First-principles data

| Compound | System | Functional | Remark | Result |
|---|---|---|---|---|
| the reaction Al(CH3CH(CH2)CH3)2(Me-amd)* → Al(CH3CH(CH2)CH3)(Me-amd)* + CH3CH(CH2)CH3* on Al/Sc-terminated Al3Sc(111) | Me-amd: N,N'-dimethylacetamidinate | harmonic transition-state theory on RPBE//rev-vdW-DF2 | - | log10 of the reverse rate constant in s⁻¹ at 300 °C, per site at unit coverages -2.3; log10 of the fraction of gas-phase collisions with the surface that lead to reaction at 300 °C -22.2 |
| surface reaction MoF6(ads) + SiI3(ads) → MoF5(ads) + SiFI3(ads) on Si-terminated tetragonal MoSi2(112) | - | harmonic transition-state theory on RPBE//rev-vdW-DF2 | an adsorbate has partly split; only an estimate, as no saddle converged; further bonds break past the saddle | log10 of the reverse rate constant in s⁻¹ at 300 °C, per site at unit coverages -3.0 |
| loss of one H atom from adsorbed SiH2(CH3)2 to the Cu(111) surface, leaving SiH(CH3)2* and H* | - | harmonic transition-state theory on RPBE//rev-vdW-DF2 | - | log10 of the reverse rate constant in s⁻¹ at 300 °C, per site at unit coverages 9.6; log10 of the fraction of gas-phase collisions with the surface that lead to reaction at 300 °C -7.6 |
| surface reaction Al(CH3)3Cl* + TaCl4* ⟶ Al(CH3)2Cl* + Ta(CH3)Cl4* on the Al-terminated Al3Ta(110) slab | - | harmonic transition-state theory on r²SCAN+rVV10//rev-vdW-DF2 | the same calculation in rev-vdW-DF2 missed its lab check on barriers | log10 of the reverse rate constant in s⁻¹ at 300 °C, per site at unit coverages 1.9 |
| reaction Ni(iPr-dad)2* → Ni(CH3CH(CH2)NCHCHNCH(CH3)CH3)(iPr-dad)* + H* on Ni-terminated δ-Ni2Si(100) (axes b < a < c) | iPr-dad: 1,4-diisopropyl-1,4-diazabutadiene | harmonic transition-state theory on r²SCAN+rVV10//rev-vdW-DF2 | the same calculation in rev-vdW-DF2 missed its lab check on barriers; the barrier may be too low, as DFT didn't follow the whole path | log10 of the reverse rate constant in s⁻¹ at 300 °C, per site at unit coverages -2.1; log10 of the fraction of gas-phase collisions with the surface that lead to reaction at 300 °C 0.0 |
| reaction Ru(dmbd)(CO)3* → Ru(dmbd)(CO)2* + CO* on Ru(0001) | dmbd: 2,3-dimethylbutadiene | harmonic transition-state theory on optB88-vdW//rev-vdW-DF2 | the same calculation in rev-vdW-DF2 missed its lab check on barriers | log10 of the reverse rate constant in s⁻¹ at 300 °C, per site at unit coverages 5.7; log10 of the fraction of gas-phase collisions with the surface that lead to reaction at 300 °C 0.0 |
| the reaction Al(iPr-amd)(CH3)2* → Al(iPr-amd)(CH3)* + CH3* on Al/Ni-terminated NiAl(110) | iPr-amd: N,N'-diisopropylacetamidinate | harmonic transition-state theory on RPBE//rev-vdW-DF2 | - | log10 of the reverse rate constant in s⁻¹ at 300 °C, per site at unit coverages 7.4; log10 of the fraction of gas-phase collisions with the surface that lead to reaction at 300 °C -20.8 |
| reaction CHC* → CH* + C* on Al-terminated θ-CuAl2(001) | - | harmonic transition-state theory on r²SCAN+rVV10//rev-vdW-DF2 | the same calculation in rev-vdW-DF2 missed its lab check on barriers | log10 of the reverse rate constant in s⁻¹ at 300 °C, per site at unit coverages -0.2 |